Calculated properties

Q: What does HSE12s give for Hf4Fe3Rh (P4/mmm, no. 123) (remark: doubtful)?
A: The spin polarisation near the Fermi level is 18.97 %.